Computed values

crystal & space group & system & method & calculated smallest direct gap [eV] \\
\hline
orthorhombic Sn$_{2}$ZrTiO$_{6}$ & Pmm2, #25 & on the lattice of Pb2ZrTiO6 & r²SCAN & 1.823 \\